First-principles data

According to r2SCAN, Ag3Zn13 intermetallic (space group Amm2, No. 38) has an intraband plasma frequency of 7.73 eV, an RMS Fermi velocity of 10.5 ×10⁵ m/s, a ρλ of 9.40 ×10⁻¹⁶ Ω m², a minimum plasma energy ħω_p of 7.57 eV, a largest principal value of ωp of 7.95 eV and a best-axis ρλ of 8.95 ×10⁻¹⁶ Ω m².